Calculated properties

compound & case & theory & remark & log10 of the net rate per site in s⁻¹, ignoring competing reactions (150 °C) & log10 of the net rate per site in s⁻¹, ignoring competing reactions (250 °C) & log10 of the net rate per site in s⁻¹, ignoring competing reactions (350 °C) & log10 of the net rate per site in s⁻¹, ignoring competing reactions (450 °C) \\
\hline
methylated amorphous SiO2 (a model of SiOCH), with 2.8 Si-CH3 and 1.4 OH per nm², carrying the product of O-H* + Ru(dmbd)(CO)3 → O-Ru(CO)3(dmbd·H)* & reaction Ru(CO)3(dmbd·H)* + H2 → RuH(CO)3* + dmbd·H2, 1.45 nm² cell, gas at 10 Pa & transition-state theory on r²SCAN+rVV10 & not checked against measurements; a higher saddle may lie on the way; one patch of a glass that a learned potential made; the slab may have a lower form & -8.3 & -5.9 & -4.4 & -3.2 \\